| crystal | case | theory | remark | result |
|---|---|---|---|---|
| atomic Cl adsorbed on hydroxylated rutile SnO2(110), with 4.7 terminal OH and 4.7 bridging OH per nm² | coverage 0.78 per nm² | r2SCAN+rVV10 | - | net Bader charge on the adsorbate -0.30 e; vacuum level shift on adsorption 0.35 eV; magnitude of the adsorbate's Hirshfeld spin moment 0.58 μB |
| SiHCH3 adsorbate on W(110) | - | rev-vdW-DF2 | some starts fell apart, so it may be short-lived | net Bader charge on the adsorbate -0.33 e; work function change on adsorption (one adsorbate per 1.14 nm²) -0.42 eV; highest harmonic wavenumber of the adsorbate 3039 cm-1 |
| CHCHCHCHC adsorbate on Ru(10-11) | - | rev-vdW-DF2 | - | net Bader charge on the adsorbate -1.04 e; work function change on adsorption (one adsorbate per 0.93 nm²) -0.74 eV; highest harmonic wavenumber of the adsorbate 3052 cm-1 |
| NF3 on a-Si3N4 with 4.3 NH2 and 4.3 NH per nm² | coverage 0.86 per nm², intact | r2SCAN+rVV10 | one small patch, and a learned potential made the glass; the surface is metastable, as it has a lower form; at best metastable, as a reacted form is lower in r2SCAN+rVV10 | net Bader charge on the adsorbate -0.04 e; vacuum level shift on adsorption 0.10 eV |
| AlMe3 adsorbed on AlN(10-10), with one NH2 on each top Al and one H on each top N | coverage 1.08 per nm², intact | r2SCAN+rVV10 | - | net Bader charge on the adsorbate 0.01 e; vacuum level shift on adsorption 1.16 eV |
| cyclo[CH(O)CHCHCHCH] adsorbed on Mo(111) | - | rev-vdW-DF2 | - | net Bader charge on the adsorbate -1.46 e; work function change on adsorption (one adsorbate per 1.2 nm²) -0.20 eV; highest harmonic wavenumber of the adsorbate 3034 cm-1 |
| cyclo[CH2CH2CH2CH2CH] adsorbed on Al-terminated θ-CuAl2(001) | - | rev-vdW-DF2 | - | net Bader charge on the adsorbate -0.73 e; work function change on adsorption (one adsorbate per 1.46 nm²) -0.08 eV; highest harmonic wavenumber of the adsorbate 2989 cm-1 |
| octamethylcyclotetrasiloxane adsorbed on hydroxylated α-Al2O3(0001), with 15.3 bridging OH per nm² | coverage 0.73 per nm², intact | r2SCAN+rVV10 | - | net Bader charge on the adsorbate -0.01 e; vacuum level shift on adsorption -0.14 eV |
| Ni(CH2CHCH2) on the Ni/Si-terminated NiSi(111) surface at an initial Si adatom coverage of 13.0 nm⁻² | 1.16 nm² cell | rev-vdW-DF2 | - | net Bader charge on the adsorbate -0.76 e; work function change on adsorption -0.36 eV; highest harmonic wavenumber of the adsorbate 3118 cm-1 |
| CHCCHCHC(ads) on nitrogen-terminated ε-TaN(10-11) | - | rev-vdW-DF2 | - | net Bader charge on the adsorbate -2.26 e; work function change on adsorption (one adsorbate per 1.12 nm²) 0.00 eV; highest harmonic wavenumber of the adsorbate 2992 cm-1 |
| iPrOH adsorbed on Si(100)-(2×1), with one H on each dimer atom | coverage 0.85 per nm², intact | r2SCAN+rVV10 | - | net Bader charge on the adsorbate -0.02 e; vacuum level shift on adsorption -0.36 eV |
| CCHCHCHC adsorbate on Cu(111) | - | rev-vdW-DF2 | - | net Bader charge on the adsorbate -0.89 e; work function change on adsorption (one adsorbate per 0.9 nm²) -0.57 eV; highest harmonic wavenumber of the adsorbate 3088 cm-1 |
| phenol adsorbed on α-quartz SiO2(0001) with 9.7 geminal silanols per nm² | coverage 0.70 per nm², intact | r2SCAN+rVV10 | - | net Bader charge on the adsorbate 0.03 e; vacuum level shift on adsorption -0.13 eV |
| EtCOOH adsorbed on bare Cu2O(111) | coverage 0.81 per nm², intact | r2SCAN+rVV10 | - | net Bader charge on the adsorbate 0.02 e; vacuum level shift on adsorption -0.65 eV |
| cyclo[CH2CHCHCHCHCH] adsorbed on Mo/Si-terminated tetragonal MoSi2(110) | - | rev-vdW-DF2 | - | net Bader charge on the adsorbate -1.38 e; work function change on adsorption (one adsorbate per 1.25 nm²) -0.48 eV; highest harmonic wavenumber of the adsorbate 3092 cm-1 |
| CH3NC(CH3)NC adsorbed on Al/Ni-terminated NiAl(110) | - | rev-vdW-DF2 | - | net Bader charge on the adsorbate -1.51 e; work function change on adsorption (one adsorbate per 0.94 nm²) -0.82 eV; highest harmonic wavenumber of the adsorbate 3063 cm-1 |
| SiMe3(NMe2) adsorbed on hydroxylated monoclinic HfO2(-111), with 2.3 terminal OH, 2.3 bridging OH and 2.3 H2O per nm² | coverage 0.76 per nm², intact | r2SCAN+rVV10 | - | net Bader charge on the adsorbate 0.07 e; vacuum level shift on adsorption -0.63 eV |
| Si2Cl6 at the OH-terminated 4H-SiC(0001) surface, one OH per topmost Si | coverage 1.02 per nm², intact | r2SCAN+rVV10 | an idealized termination | net Bader charge on the adsorbate 0.02 e; vacuum level shift on adsorption -0.03 eV |
| Co(tmeda)Cl adsorbed on Si-terminated CoSi2(111) | tmeda: tetramethylethylenediamine | rev-vdW-DF2 | some starts fell apart, so it may be short-lived | net Bader charge on the adsorbate -0.36 e; work function change on adsorption (one adsorbate per 1.49 nm²) -1.45 eV; highest harmonic wavenumber of the adsorbate 3077 cm-1 |
| C2H4 on hydroxylated anatase TiO2(001) with 4.7 terminal OH per nm² | coverage 0.78 per nm², intact | r2SCAN+rVV10 | the real surface's reconstruction is left out | net Bader charge on the adsorbate 0.05 e; vacuum level shift on adsorption -0.15 eV |
| CH3C-precovered Rh(111) (6.0 CH3C per nm²) with adsorbed CH3CO | 1.01 nm² cell | rev-vdW-DF2 | - | net Bader charge on the adsorbate -0.29 e; work function change on adsorption -0.11 eV; highest harmonic wavenumber of the adsorbate 3033 cm-1 |
| SiHMe3 adsorbed on bare amorphous InGaZnO4 | coverage 0.86 per nm², intact | r2SCAN+rVV10 | one small patch, and a learned potential made the glass; at best metastable, as a reacted form is lower in r2SCAN+rVV10 | net Bader charge on the adsorbate 0.13 e; vacuum level shift on adsorption -0.90 eV |
| AlMe3 adsorbed on bare GaP(110) | coverage 0.80 per nm², intact | r2SCAN+rVV10 | - | net Bader charge on the adsorbate 0.24 e; vacuum level shift on adsorption -0.32 eV |
| Cp adsorbed on Mo/N-terminated β-Mo2N(001) | - | rev-vdW-DF2 | - | net Bader charge on the adsorbate -0.77 e; work function change on adsorption (one adsorbate per 1.08 nm²) -0.36 eV; highest harmonic wavenumber of the adsorbate 3120 cm-1 |